First-principles data

1. Al5Sb3Se3 (Pmm2): MS0 (remark: doubtful: it includes the strain energy of another functional's geometry) ΔE$_{f}$ -0.54 eV per atom